Calculated properties

With PBE0-D3(BJ)/SMD//B3LYP-D4, we obtain for NH4⁺-assisted Zr–O cleavage by aqueous HF2⁻ in the Zr(OH)3-OZr(OH)3 model of ZrO2 (explicit solvation by 3 extra waters, 1 molar etchant in preassociated form, bond from metal to entering group formed first) (remark: this method missed its lab check; includes the metal's uptake of water; the metal may hold too few waters; forms with a further bridge, which can be much lower, were left out) a Gibbs free energy change from the separated reactants to the product complex at 25 °C of -101.8 kJ/mol. Calculations on gaseous AlMe2(NH3) (name: amminedimethylaluminium) with binary-encounter-Bethe (BEB) theory on G0W0 levels//ωB97X-D3(BJ) (remark: not checked against measurements) yield a peak position of the electron-impact ionization cross section of 62 eV. Calculations on the band of the antisymmetric C-H stretch of CH3 bonded to C (2 modes per cell) at the reacting site after the step O-H* + Hf(MeCp)2Me(OMe) → O-Hf(MeCp)Me(OMe)* + MeCpH on α-cristobalite SiO2(101) with 4.9 single silanols per nm² (1.6 nm² cell) with PBEsol (remark: such values missed their lab check in r2SCAN+rVV10; the product may have lower forms) yield an ω_harm (intensity-weighted mean) of 3025 1/cm. With RPBE//rev-vdW-DF2, we obtain for SiH2Cl adsorbed on Si-terminated tetragonal WSi2(112) precovered with 18.5 W per nm² (1.24 nm² cell) (remark: the same calculation in rev-vdW-DF2 missed its lab check on clean surfaces; an adsorbed state may be short-lived; the layer is metastable) a ΔE_form with SiH4, HCl and H2 gases as the energy reference of -3.09 eV and a change in E_ads with respect to the pristine surface (positive = less strongly bound) of -1.89 eV.